First-principles data

With r2SCAN+U, we obtain for NpPbTl2F8 [I-4m2] a field gradient Vzz (Pb) of -0.74 ×10²¹ V/m², a field gradient's asymmetry (Pb) of 0.00, a field gradient Vzz (F) of 4.34 ×10²¹ V/m² and a field gradient's asymmetry (F) of 0.19.
Calculations on Y8PdS3 [P63mc] with r2SCAN+rVV10 yield a states at the Fermi level of 0.60 per eV per atom.
Calculations on V3Nb2Fe3Li4O16 [P1] with r2SCAN+U yield a volume of 10 Å³ per atom.
With DFT-r2SCAN, we obtain for AuCu4Ca [F-43m] a volume of 15 Å³ per atom.